G0W0 with the Bethe-Salpeter equation (from r2SCAN) predicts that InNaCs2H6 (space group Fm-3m, No. 225) has a lowest zero-momentum exciton energy EX (G0W0/BSE) of 3.28 eV and a calculated exciton binding energy Eb accounted for in the optical band gap of 0.40 eV.
G0W0 with the Bethe-Salpeter equation (from r2SCAN) gives HfK2S3 (space group C2/m, No. 12) a lowest zero-momentum exciton energy EX (G0W0/BSE) of 3.62 eV and a calculated exciton binding energy Eb accounted for in the optical band gap of 0.53 eV.
G0W0 with the Bethe-Salpeter equation (from r2SCAN) predicts that K2CaP4O12 (space group I-4) has a lowest zero-momentum exciton energy EX (G0W0/BSE) of 8.46 eV and a calculated exciton binding energy Eb accounted for in the optical band gap of 1.19 eV.
G0W0 with the Bethe-Salpeter equation (from r2SCAN) predicts that MgSiF6 (space group P312) has a lowest zero-momentum exciton energy EX (G0W0/BSE) of 11.99 eV and a calculated exciton binding energy Eb accounted for in the optical band gap of 1.76 eV.
G0W0 with the Bethe-Salpeter equation (from r2SCAN) predicts that 3.65 Å phase (MgSiO6H6) (space group P2_1, No. 4) has a lowest zero-momentum exciton energy EX (G0W0/BSE) of 8.79 eV and a calculated exciton binding energy Eb accounted for in the optical band gap of 0.80 eV.
G0W0 with the Bethe-Salpeter equation (from r2SCAN) predicts that Ba2CaB6O12 (space group R-3) has a lowest zero-momentum exciton energy EX (G0W0/BSE) of 7.45 eV and a calculated exciton binding energy Eb accounted for in the optical band gap of 1.06 eV.
G0W0 with the Bethe-Salpeter equation (from r2SCAN) gives Na3Mg2PBr4 (space group R-3m) a lowest zero-momentum exciton energy EX (G0W0/BSE) of 3.87 eV and a calculated exciton binding energy Eb accounted for in the optical band gap of 0.41 eV.
G0W0 with the Bethe-Salpeter equation (from r2SCAN) gives LiHSO4 (lithium hydrogen sulfate) (space group P1, No. 1) a lowest zero-momentum exciton energy EX (G0W0/BSE) of 8.33 eV and a calculated exciton binding energy Eb accounted for in the optical band gap of 1.85 eV.
G0W0 with the Wannier-Mott model (from r2SCAN) gives CoPS (space group Pca21) a lowest zero-momentum exciton energy EX (G0W0/BSE) of 2.05 eV.
G0W0 with the Wannier-Mott model (from r2SCAN) gives orthorhombic strontium stannate (space group Pnma, No. 62) a lowest zero-momentum exciton energy EX (G0W0/BSE) of 4.02 eV.
G0W0 with the Bethe-Salpeter equation (from r2SCAN) predicts that Cs3PO4 (cesium phosphate) (space group I-42m, No. 121) has a lowest zero-momentum exciton energy EX (G0W0/BSE) of 5.56 eV and a calculated exciton binding energy Eb accounted for in the optical band gap of 0.76 eV.
G0W0 with the Wannier-Mott model (from r2SCAN) predicts that Ba3SiO3 (space group I-42m, No. 121) has a lowest zero-momentum exciton energy EX (G0W0/BSE) of 1.40 eV.
G0W0 with the Wannier-Mott model (from r2SCAN) gives CaRbAs (space group P4/nmm, No. 129) a lowest zero-momentum exciton energy EX (G0W0/BSE) of 2.55 eV.